theta-Fe4Al13 | rev-vdW-DF2 | longitudinal speed of sound: 7.56 km/s | transverse speed of sound: 4.41 km/s | Debye temperature: 599 K
Cd1 Cs1 Dy1 Se3 (space group Cmcm, orthorhombic), at the r2SCAN+rVV10 geometry | r2SCAN+rVV10 with independent particles and HSE06's gap, where absorption reaches 1 per μm (remark: 4f levels left out) | calculated optical gap: 3.19 eV; vs measured: band gap 2.57 eV (single crystal, (010) face)